Simulation summary

Task: estimate the HSE06-D3(BJ) on r2SCAN+rVV10 geometries result for monolayer GaSe-type AlSe on a polar monolayer of CuInP2Se6 (√3×√3 on 1×1 cells, rotated by 30°, the polar layer strained to fit, the polar layer's dipole towards GaSe-type AlSe, which lies on its side with the Cu) (remark: not checked against measurements).
Answer: electric potential of the vacuum above relative to the vacuum below 0.367 V

Q: What does HSE06 on r2SCAN+rVV10 geometries give for an α-In2Se3-type monolayer of AlInSe2Te with Se-Al-Te-In-Se stacking from the bottom (the polar form is the one with its fourfold metal below, in the reversed form with its fourfold metal above, on the polar form's lattice) (remark: not checked against measurements)?
A: The electric potential of the vacuum above relative to the vacuum below is 1.351 V.

Q: What does rev-vdW-DF2 give for a van der Waals heterostructure of monolayer SnSe2 on polar monolayer Al2Se3 (α-In2Se3 structure) (1×1 on 1×1 cells, the polar layer strained to fit, the polar layer's dipole away from SnSe2, which lies on its sixfold side) (remark: not checked against measurements)?
A: The electric potential of the vacuum above relative to the vacuum below is -1.768 V.